DFT (PBEsol) gives the In–vacancy pair moving on the Mo sublattice in Mo (path: the lowest for long-range travel) (remark: this method missed its lab check) an activation energy for migration under hydrostatic strain, volume change -1.5% of 1.565 eV, an activation energy for migration under hydrostatic strain, volume change +1.5% of 1.558 eV, an activation energy for migration in the most favorable orientation, (110) biaxial strain of -2% of 1.465 eV, an activation energy for migration in the most favorable orientation, (110) biaxial strain of +2% of 1.496 eV, an Em under [100] uniaxial stress at -1% strain (most favourable orientation) of 1.545 eV and an Em under [100] uniaxial stress at +1% strain (most favourable orientation) of 1.548 eV.
LDA on r²SCAN geometries gives slip by 1/2[1-10] on (111) in BN in F-43m (in the shuffle set, under 2% tensile biaxial strain in the plane) (remark: not checked against measurements) an unstable stacking energy, atoms relaxed only perpendicular to the fault plane of 7348 mJ/m².
DFT (r2SCAN) gives an O atom (bonded to 2 In and 1 Ga; 3.14 Å from the defect) at an O vacancy holding two H (charge 0; as two H on metals; the missing O was bonded to 1 In, 1 Ga and 1 Zn; nearest metals Ga at 1.9 Å, Zn at 2.3 Å, In at 2.5 Å, Ga at 2.8 Å and Ga at 3.1 Å) in glassy InGaZnO4 (remark: such values missed their lab check; a learned potential made the glass; includes a lasting rearrangement of the glass) a C_Q(¹⁷O) of 5.77 MHz and a quadrupole asymmetry parameter η of 0.32.
r²SCAN+rVV10 predicts that the (11-20)-oriented 180° domain wall in ZnO with the wurtzite structure (armchair 180° wall, a-lattice strained biaxially by -4%, ⊥ Ps) (remark: not checked against measurements; small changes of the gap are unreliable) has a calculated bandgap (of a single domain, on the supercell's k-mesh) of 1.15 eV, a calculated bandgap (with the walls, on the supercell's k-mesh) of 1.15 eV, a valence-band edge shift with respect to the single domain of 0.05 eV and a conduction-band edge shift relative to a single domain of 0.06 eV.
r²SCAN ΔSCF on r²SCAN+rVV10 geometries gives a C atom (in C3H9O3Si; bonded to 3 H and Si; one of 2 alike) of the adsorbed product of the step O-SiMe3* + O3 → O-SiMe2(OOOMe)* (earlier: SiMe3(NMe2) binds at O-H and loses NMe2 as HNMe2) on (101) face of alpha-cristobalite SiO2 carrying 4.9 hydroxyls per square nanometre as single silanols (areal coverage of 0.61 per square nanometer) (remark: not checked against measurements; the product may have lower forms) a binding-energy offset of the C 1s XPS peak from that of C bonded to 3 H and one Si in gas-phase N-(trimethylsilyl)dimethylamine of 0.16 eV, a C 1s core-level shift in the initial-state approximation, referenced to C bonded to 3 H and Si in gaseous Me3SiNMe2 of 0.79 eV and a C 1s binding energy shift due to final-state screening (reference: carbon attached to 3 H and one Si in an isolated SiMe3(NMe2) molecule) of -0.63 eV.
transition-state theory on rev-vdW-DF2//r²SCAN+rVV10 predicts that the reaction Hf(OtBu)4 → C16H35HfO4* + H* (by C-H scission; Hf(OtBu)4 = tetrakis(tert-butoxo)hafnium) at a full inhibitor layer of acetic acid (bound by AcOH → C2H3O2* + ½ H2; 7.6 per nm²), less one molecule per cell, on bare Ru(0001) (1.57 nm² cell, gas at 10 Pa) (remark: not checked against measurements; assumes that the H is carried off; with estimated vibrations) has a common logarithm of the net per-site reaction rate in s⁻¹ at 150 °C, competition from other reactions ignored of -23.0, a common logarithm of the net per-site reaction rate in s⁻¹ at 250 °C, competition from other reactions ignored of -19.7 and a common logarithm of the net per-site reaction rate in s⁻¹ at 350 °C, competition from other reactions ignored of -17.5.
HSE06 on r²SCAN geometries gives an O atom (bonded to 2 In and 1 Zn at 1.99 to 2.18 Å) in amorphous indium zinc oxide with an atomic In:Zn ratio of 1:2 (undefected host, quenched structure no. 1) (remark: such values missed their lab check; a learned potential made the glass) a C_Q(¹⁷O) of 4.02 MHz.
DFT (r2SCAN) gives Ga on Hf's site next to interstitial H in HfZrO4 in Pc (polar orthorhombic phase, Hf and Zr in alternate (001) planes, charge -2, C1 symmetry, local vibrational mode: the highest of 3) (remark: the structure may be metastable in r2SCAN) a H→D isotope shift of the defect's harmonic vibrational frequency of -437.3 cm^-1 and a harmonic frequency ratio r = ω(H)/ω(D) for deuterium substitution of the defect's hydrogen of 1.399.
DFT (r2SCAN) predicts that vacant O site near the boundary between non-crystalline Al2O3 and non-crystalline InGaZnO4 (2.0 Å into the amorphous Al2O3 from interface 1, total charge +2, reaction: H in the O vacancy + H on a nearby anion → the vacancy + H2) (remark: one path at one site in one model; not checked against measurements) has an activation energy of the forward reaction of 1.42 eV, a backward barrier of 0.42 eV and a reaction energy of 0.99 eV.
r²SCAN + one-dimensional multiphonon theory with HSE06 coupling predicts that a H interstitial defect (H_i) in HfO2 in Pca2_1 (total magnetization (μB): 1 for q = 0, 0 for q = -1, metastable minimum for q = 0) (remark: one charge is never the lowest (negative U); from an extrapolated curve; such values missed their lab check badly, and real capture can be far faster) has a direct multiphonon electron capture cross-section at room temperature, charge state 0 of 5.6e-16 cm².
r²SCAN+rVV10 gives polar orthorhombic (Pca21) ZrO2 with Ca on 3.12% of the cation sites and Ta on 6.25% of the cation sites (cell relaxed to zero stress, single Zr29Ta2CaO64 SQS, all units switched together via the tetragonal structure) a VTS per cation of 33.97 Å^3 and a calculated bandgap (at the transition state) of 4.34 eV.
transition-state theory on optB88-vdW//r²SCAN+rVV10 predicts that the reaction Si-H* + Ge2H6 → Si-GeH3* + GeH4 on Si(100) (2×1) reconstructed surface with every dimer atom capped by one H (lateral cell area 1.18 nm², under 10 Pa of gas) (remark: r2SCAN+rVV10 missed its lab check on sticking probabilities; with estimated vibrations) has a log10(k/s⁻¹) from the adsorbed state at 250 °C of -8.2.
r²SCAN ΔSCF predicts that a Si antisite on the N site paired with an O interstitial defect (Si_N–O_i) in β-Si3N4 (charge -3, on the N site with 3 Si at 1.73 to 1.74 Å, atom: Si with 4 Si at 2.22 to 2.48 Å, 1 O at 2.70 Å and 3 N at 2.78 to 2.88 Å, part of the defect) (remark: such values missed their lab check; the frozen core may make Si's shifts 10 to 20% too large) has a Si 2p core-level binding energy shift from the defect-free crystal of -6.62 eV, an initial-state Si 2p binding-energy shift with respect to the pristine crystal of -5.68 eV and a final-state term of the Si 2p CLS (referenced to the defect-free bulk) of -0.94 eV.
DFT (PBEsol) predicts that NbAu2 in P6/mmm (remark: not checked against measurements; the lattice has imaginary phonons at 295 K in one or more functionals) has a (ħω_p,a)² of 9.54 eV² and a (ħω_p,c)² of 47.4 eV².
PBEsol ΔSCF on HSE06 geometries gives an Al atom (bonded to 5 O at 1.83 to 1.95 Å; 1.6 Å from the defect's centre; 0.1 Å into the amorphous ZrO2 from the interface) at an O vacancy (charge +2; 1.7 Å into the amorphous ZrO2 from the interface) in a stack of a-ZrO2/a-Al2O3 stack (remark: atoms' shifts narrowly missed their lab check; one small model of the interface; includes a wider rearrangement of the stack; the frozen core made Al's shifts 12% off in test molecules) a defect-induced shift in the Al 2p binding energy of the same atom of 0.21 eV, an Al 2p initial-state shift referenced to the same atom without the defect of 0.20 eV and an Al 2p chemical shift due to final-state effects, relative to the same atom in the defect-free system of 0.01 eV.
rev-vdW-DF2 gives Ru(Me-amd)(CO) adsorbed on Al-terminated RuAl(100) (Me-amd: N,N'-dimethylacetamidinate) a d_max(C-N) within the adsorbate of 1.47 angstrom, a d_max(Ru-C) within the adsorbate of 2.19 angstrom, an intramolecular C–C bond length of the adsorbed species of 1.51 angstrom and a C–O bond length in the adsorbate of 1.26 angstrom.